First-principles data

Calculations on S_i⁰ in Mo3 S3 Te5 V1 [P1] (24-atom cell, from the pure elements) with SevenNet-0 (machine-learned potential) (remark: doubtful: it includes the strain energy of another functional's geometry) yield a defect formation energy of 0.94 eV. Calculations on a (11-20)-oriented Ag3 Co4 Ir1 surface [P3m1] (6.7 Å film) with PBEsol yield a net moment of 0.94 μB per atom.